{"compound": "Ta₅Rh", "space_group": "#65", "method": "HSE06", "theoretical band gap [eV]": 0.00}
{"compound": "(110) Rb₂Te₅ surface", "space_group": "#12", "system": "6.7 Å film", "method": "evGW0@r2SCAN", "theoretical band gap [eV]": 2.80}
{"compound": "Fe", "system": "(0001) film, about 8 Å thick, with In for the outermost Fe", "method": "PBEsol+DMFT", "theoretical band gap [eV]": 0.00}
{"compound": "Ba₂CdAsP", "space_group": "#46", "method": "PBEsol", "theoretical band gap [eV]": 0.62}
{"compound": "(100) Nb₂WTiO₈ surface", "space_group": "#65", "system": "6.8 Å film", "method": "PBEsol+DMFT", "theoretical band gap [eV]": 0.00}
{"compound": "CoC4N2H4Cl2", "space_group": "Cmmm", "system": "sheet, 2 layers", "method": "HSE06", "theoretical band gap [eV]": 2.78}
{"compound": "MgZnTe₂", "space_group": "#31", "method": "DD-RSH-CAM", "theoretical band gap [eV]": 2.98}
{"compound": "VPdS₂", "space_group": "#187", "method": "PBEsol", "theoretical band gap [eV]": 0.00}
{"compound": "(10-11) Ta₃C₂ surface", "space_group": "#167", "system": "9.0 Å film", "method": "r²SCAN", "theoretical band gap [eV]": 0.00}
{"compound": "Si₃Ge₂C", "space_group": "#36", "method": "HSE06", "theoretical band gap [eV]": 1.48}
{"compound": "BaP₃", "space_group": "#12", "method": "HSE06", "theoretical band gap [eV]": 1.23}
{"compound": "YbAuIn2", "space_group": "Cmcm", "method": "r²SCAN", "theoretical band gap [eV]": 0.00}
{"compound": "(11-20) Ru₂RhCoAl₄ surface", "space_group": "#160", "system": "6.2 Å film", "method": "r2SCAN-L", "theoretical band gap [eV]": 0.00}
{"compound": "LaH₂I", "space_group": "#166", "system": "2D sheet, 2 layers", "method": "HSEsol", "theoretical band gap [eV]": 2.91}
{"compound": "Ti4FeRu3Al8", "space_group": "P-43m", "method": "AM05", "theoretical band gap [eV]": 0.48}
{"compound": "(110) fluorite-type RaF₂ surface", "system": "4.5 Å film", "method": "PBEsol", "theoretical band gap [eV]": 5.51}
{"compound": "NbMoSe₃Te", "space_group": "#31", "method": "vdW-DF-cx", "theoretical band gap [eV]": 0.00}
{"compound": "(010) Fe₂Pt₃Al surface", "space_group": "#65", "system": "11.7 Å film", "method": "PBEsol", "theoretical band gap [eV]": 0.00}
{"compound": "(110) VFe₂Pt₃ surface", "space_group": "#123", "system": "7.6 Å film", "method": "PBEsol+DMFT", "theoretical band gap [eV]": 0.00}
{"compound": "KAg₃ZrSeS₃", "space_group": "#160", "method": "GW (G₀W₀@HSE06)", "theoretical band gap [eV]": 2.67}
{"compound": "CaCuP₂", "system": "(100)-oriented film, about 10 Å thick (on the ordered crystal's own axes)", "method": "HSEsol", "theoretical band gap [eV]": 0.00}
{"compound": "Nb2PdPtGe2", "space_group": "Pmc21", "method": "MS-B86bl", "theoretical band gap [eV]": 0.00}
{"compound": "PtPd", "space_group": "P-6m2", "system": "(11-20) surface, 9.5 Å film", "method": "HSE12", "theoretical band gap [eV]": 0.00}
{"compound": "GdPd₂Ge₂", "space_group": "#69", "method": "HISS", "theoretical band gap [eV]": 0.00}
{"compound": "(100) Y₂CuSe surface", "space_group": "#63", "system": "15.4 Å film", "method": "HSE06", "theoretical band gap [eV]": 0.00}
{"compound": "KNaZnSe₂", "system": "(001)-oriented film, about 8 Å thick (on the ordered crystal's own axes), with O for the outermost Se", "method": "HSE06", "theoretical band gap [eV]": 2.77}
{"compound": "Mg₄RhAu₂Ag", "space_group": "#166", "method": "HSE06", "theoretical band gap [eV]": 0.00}
{"compound": "(010) Au₃Sb₂ surface", "space_group": "#55", "system": "4.2 Å film", "method": "HSE06", "theoretical band gap [eV]": 0.00}
{"compound": "Zr₃TiS₈", "space_group": "#166", "system": "2D sheet, 2 layers", "method": "HSE12s", "theoretical band gap [eV]": 1.48}
{"compound": "IrAl3", "space_group": "Cmcm", "method": "HSE12s", "theoretical band gap [eV]": 0.00}
{"compound": "CoCu4Al5", "space_group": "C2/m", "system": "(010) surface, 6.0 Å film", "method": "PBEsol", "theoretical band gap [eV]": 0.00}
{"compound": "SrMg₅Te₆", "space_group": "#12", "method": "GW (G₀W₀@HSE06)", "theoretical band gap [eV]": 1.96}